Calculated properties

Al3In2P5 (C2, monoclinic) / MACE-MPA-0 (machine-learned potential) / softest optical mode frequency at q = 0 (negative if unstable): 88.34 cm-1
TiCo5Al4 (P4/mmm) / r2SCAN (remark: doubtful) / softest optical mode frequency at q = 0 (negative if unstable): 103.7 cm-1
PdNi2Sn4 (R-3m) / PBEsol / softest optical mode frequency at q = 0 (negative if unstable): 82.13 cm-1
ZnIrY (Cmcm, orthorhombic) / PET-OMAD-S (machine-learned potential) / softest optical mode frequency at q = 0 (negative if unstable): 84.81 cm-1
PbGaIO6 (P312, trigonal) / MACE-MPA-0 (machine-learned potential) / softest optical mode frequency at q = 0 (negative if unstable): 75.83 cm-1
ScY2N3 (Immm, orthorhombic) / MACE-MPA-0 (machine-learned potential) / softest optical mode frequency at q = 0 (negative if unstable): -50.01 cm-1
Pt3S4Te2 (C2/m, monoclinic) / PBEsol / softest optical mode frequency at q = 0 (negative if unstable): 85.47 cm-1
Al2IrRu3Ta2 (P4mm, tetragonal) / PBEsol / softest optical mode frequency at q = 0 (negative if unstable): 68.58 cm-1
MoWTa2P4 (P-6m2, hexagonal) / SevenNet-0 (machine-learned potential) / softest optical mode frequency at q = 0 (negative if unstable): 65.03 cm-1
CuBaAs (I41md, tetragonal) / PBEsol / softest optical mode frequency at q = 0 (negative if unstable): 74.62 cm-1
Ga2Co3Mn (Cmmm, orthorhombic) / PBEsol / softest optical mode frequency at q = 0 (negative if unstable): 105.5 cm-1
GaRhCaSr (R3m, rhombohedral) / PBEsol / softest optical mode frequency at q = 0 (negative if unstable): 81.39 cm-1
CaPdBi (F-43m) / PET-OMat-S (machine-learned potential) / softest optical mode frequency at q = 0 (negative if unstable): 95.24 cm-1
TaNb11 (Immm) / PBEsol / softest optical mode frequency at q = 0 (negative if unstable): 80.78 cm-1
NbScP (Pnma, orthorhombic) / PET-OMat-S (machine-learned potential) / softest optical mode frequency at q = 0 (negative if unstable): 114.9 cm-1
Cu3TiHf (P4/nmm, tetragonal) / MACE-MPA-0 (machine-learned potential) / softest optical mode frequency at q = 0 (negative if unstable): 52.48 cm-1
Ru3Co3Ni2Al4 (P2/m) / SevenNet-l3i5 (machine-learned potential) / softest optical mode frequency at q = 0 (negative if unstable): 75.01 cm-1
Ag2Au7 (P-31m, trigonal) / PBEsol / softest optical mode frequency at q = 0 (negative if unstable): 45.47 cm-1
PtHf2S3Se3 (Cm, monoclinic) / MACE-MPA-0+D3(BJ) (machine-learned potential) / softest optical mode frequency at q = 0 (negative if unstable): 44.58 cm-1
AlInPt2Mg4 (P-6m2, hexagonal) / PBEsol / softest optical mode frequency at q = 0 (negative if unstable): 55.27 cm-1
Ni2CuAl4 (Amm2) / PBEsol / softest optical mode frequency at q = 0 (negative if unstable): 72.96 cm-1
Ga4Ti2La (I4/mmm, tetragonal) / PBEsol / softest optical mode frequency at q = 0 (negative if unstable): 102.8 cm-1
Pb2MgSSe2 (Imm2, orthorhombic) / PET-MAD-S 1.6 (machine-learned potential) / softest optical mode frequency at q = 0 (negative if unstable): 26.78 cm-1
Sn2AuPdLa (P21/m, monoclinic) / PET-OMat-S (machine-learned potential) / softest optical mode frequency at q = 0 (negative if unstable): 34.46 cm-1